With DFT (LDA), we obtain for monoclinic Ag<sub>2</sub>CdGeTe<sub>3</sub>S (space group Cm) (Cm-type order, 50% pairs of dissimilar atoms) (remark: doubtful: it includes the strain energy of another functional's geometry) an E − E(P1 order, 67% unlike pairs) of 4.876 meV atom⁻¹. Calculations on monoclinic Cr<sub>2</sub>Rh<sub>2</sub>CoNi (space group Pm) with WC yield a DOS near E<sub>F</sub> (about ±0.2 eV) of 1.140 states/eV per atom. Calculations on tetragonal Mo<sub>3</sub>Re<sub>5</sub> (space group P4/mmm) (constrained to the Mo<sub>3</sub>Cr<sub>5</sub> lattice) with MVS yield a DOS near E<sub>F</sub> (about ±0.2 eV) of 0.722 states/eV per atom. Calculations on cubic ZrIrCo<sub>4</sub> (space group F-43m) (uniaxial strain ∥ [001]: +0.5%) with PBEsol+DMFT yield a largest lasting magnetic moment of any d shell in the paramagnetic regime of 0.665 Bohr magnetons, a maximum instantaneous local moment of a d shell of 1.560 Bohr magnetons and a ratio of the quasiparticle effective mass to the band mass of 1.911.